Calculations on orthorhombic Pt4RbSb2 in Cmcm with r2SCAN+rVV10 yield a mean atomic volume of 22.7 Å³ per atom.
With r2SCAN, we obtain for rhombohedral Hf4O5S3 in R3 a mean atomic volume of 14.6 Å³ per atom.
With r2SCAN+rVV10, we obtain for monoclinic BiNa4KO5 in C2/m a mean atomic volume of 15.1 Å³ per atom.
With r2SCAN, we obtain for tetragonal SnCu2Ti2 in P4/mbm a mean atomic volume of 15.6 Å³ per atom.